Calculated properties

Crystal, Symmetry, System, Theory, Remark, Result, measured
(0 1 0) In2SrBa2As4 surface, C2/m, 8.7 Å thick, BEEF-vdW, doubtful: it includes the strain energy of another functional's geometry, surface energy 0.6 J/m², -
(1 1 0) Al3NiMn2 surface, P4/mmm, 5.9 Å thick, SevenNet-0 (machine-learned potential), -, surface energy 1.6 J/m², -
Ag8MgSr3, Cm, "neutral point defect V(Ag) (site 2 of 4), 36-atom cell, chemical potentials of the pure elements", r2SCAN, -, formation energy 0.9 eV, -
(1 0 0) AlGaPt2Sr surface, I-4m2, 10.5 Å thick, TM, -, computed band gap 0.0 eV, -
chalcopyrite SnZnP2, -, "point defect W(Sn), sublattice concentration 1/8", PBEsol, -, net spin moment of the cell 1.926 μB; largest spin moment on one atom 0.829 μB, -
Pt2Au2Cu3, P-1, "neutral Cu-on-Au antisite, 28-atom cell", PBEsol, -, density of states within about 0.4 eV of the Fermi level 0.450 states/eV per atom, -
ordered InSe0.75S0.25, P2/m, "isolated sheet, 1 ML", rVV10, -, cleavage energy 0.3 J/m², -
(1 0 0) SnAs surface, I4mm, 5.9 Å thick, r2SCAN, -, surface energy 0.6 J/m², -
LaRhGe, I41md, "(110) surface, 4.6 Å film", r2SCAN+SOC, -, density of states within about 0.2 eV of the Fermi level 0.865 states/eV per atom, -
Al10Cu2Pt3, C2/m, "neutral point defect Pt(Al) (site 1 of 5), 45-atom cell, chemical potentials of the pure elements", PET-OMAD-S (machine-learned potential), -, formation energy 1.1 eV, -
IrIBr2, C2, -, HSE06, doubtful, mean electron effective mass 0.90 electron masses, -
MAX-phase GaTa2C, -, -, HSE06, -, density of states within about 0.4 eV of the Fermi level 0.279 states/eV per atom, -
CoFeMn2, I-4m2, -, SevenNet-0 (machine-learned potential), -, elastic constant C44 127.0 GPa; Poisson's ratio (Hill average) 0.338; longitudinal speed of sound in a polycrystal 5.738 km/s; transverse speed of sound in a polycrystal 2.840 km/s; elastic Debye temperature 431.2 K, -
GaCuLaCa, F-43m, -, HSE06, doubtful: it includes the strain energy of another functional's geometry, formation energy -0.4 eV per atom, -
ordered GeSe0.5Te0.5, P21/m, "isolated sheet, 1 ML", optPBE-vdW, doubtful: it includes the strain energy of another functional's geometry, formation energy -0.1 eV per atom, -
Sr2Fe2OSe2F2, I4/mmm, "(100) surface, 6.0 Å film", HSE06, doubtful: the result may owe much to the strain of another method's geometry, work function 3.7 eV, -
Sr3CaZr4N8, C2/m, -, MACE-MPA-0 (machine-learned potential), -, highest zone-centre vibration of the computed cell 609.6 cm⁻¹, -
(0 1 0) NiPt6Co2 surface, Fmmm, 5.6 Å thick, PBEsol+DMFT, -, largest lasting moment of a d shell in the paramagnet 1.696 μB; largest instantaneous moment of a d shell 1.983 μB, -
(0001) AlAg6 surface, R-3, 4.7 Å thick, r2SCAN, doubtful, density of states within about 0.2 eV of the Fermi level 0.304 states/eV per atom, -
W2GaCuO8, C2/c, "point defect F(O) (next to 1 Cu and 2 W), sublattice concentration 1/32", HSE06, -, computed gap between filled and empty levels 0.980 eV; net spin moment of the cell 1 μB; largest spin moment on one atom 0.435 μB, -
W5MoIr5Cu, Pm, "Re substituting for W (site 5 of 5), 1 in 10", r2SCAN+SOC, -, density of states within about 0.4 eV of the Fermi level 0.554 states/eV per atom, -
Mg3SSe2, Immm, "(010) surface, 10.7 Å film", HSE06, -, electron affinity 2.8 eV, -
HMnCl3, -, "In substituting for Mn in a sheet, 1 in 6", PBEsol, not the ground state, electron affinity 4.8 eV, -
(1 1 1) Fe surface, Fm-3m, 5.9 Å thick, HSE06, doubtful: it includes the strain energy of another functional's geometry, surface energy 3.5 J/m², "Fe (δ, Im-3m): mean surface energy 2.22 J/m² (high temperature, near melting point)"